First-principles data

| formula | system | theory | shortest distance from the molecule's N to the surface's W [Å] | shortest distance from the molecule's H to the surface's O [Å] | net Bader charge of the adsorbed molecule [e] |
|---|---|---|---|---|---|
| clean W(110) | NH3 adsorbed on a full inhibitor layer of acetylacetone (enol) (bound by Hacac → C5H7O2* + ½ H2; 2.7 per nm²), 1.48 nm² surface unit cell | r2SCAN+rVV10 | 2.24 | 2.01 | 0.07 |